Simulation summary

Q: What does PBEsol give for the N<sub>O</sub> defect in Ba<sub>2</sub>Y<sub>2</sub>Ge<sub>2</sub>O in I4/mmm, #139 (1 out of 5)?
A: The substitution energy is 2.93 eV.

Task: estimate the optB86b-vdW result for Ba<sub>3</sub>Sr<sub>3</sub>Sn<sub>2</sub>PbGe<sub>3</sub> in C2, #5 (remark: doubtful: it includes the strain energy of another functional's geometry).
Answer: energy of mixing from BaSrSnGe and BaSrPbGe in the Amm2 structure 0.233 meV/atom